ωB97M-V//r²SCAN+rVV10 gives (cyclopentadienyl)indium adsorbed on amorphous SiO2 with 4.1 OH per nm² (1.45 nm² cell) (remark: not checked against measurements; one patch of a glass that a learned potential made; the reference surface relaxed to a lower form; the slab has a lower form) an energy change on adsorption of the intact molecule (negative if bound) of -0.89 eV.
HSE06 ΔSCF on r²SCAN geometries gives an O atom (neighbours Ga at 1.91 Å (which has 5 O), In at 2.07 Å (5 O), In at 2.12 Å (5 O); 2.42 Å from the defect) at an O vacancy (charge +2; the missing O was bonded to 3 In and 1 Zn; nearest metals In at 2.2 Å, In at 2.3 Å, In at 2.6 Å, Zn at 2.7 Å and Ga at 3.1 Å) in non-crystalline InGaZnO₄ formed by cooling at 3 kelvin per picosecond (remark: not checked against measurements; a learned potential made the glass; without the cell's charged background, about 0.2 eV higher per unit of positive charge) an O 1s core-level shift (CLS) from the mean O binding energy in the pristine film of 0.11 eV.